DFT results

Q: What does HSEsol give for marcasite FeS2 (+1.5% biaxial strain parallel to (001), zero out-of-plane strain)?
A: The calculated E_gap is 2.19 eV.

Task: estimate the PBEsol result for InAl4Sb5 (I-4m2, #119) (remark: without LO-TO splitting).
Answer: highest phonon wavenumber at q = 0 (without LO–TO splitting) 328 cm⁻¹